DFT results

MoSTe (space group Cm), sheet, 2 layers by PBE0@PBE (remark: doubtful) → electron affinity 2.94 eV
Ge4Si (space group C2/m), (100) surface, 5.7 Å film, hydrogen-capped by PBEsol → electron affinity 3.39 eV
CrOBr (space group Pmmn), sheet, 2 layers by r2SCAN+rVV10 → electron affinity 4.78 eV
rhombohedral Ga$_{2}$Al$_{3}$As$_{4}$Sb (space group No. 160), (11$\bar{2}$0) surface plane, film 6.2 angstroms in thickness by PBE → electron affinity 4.85 eV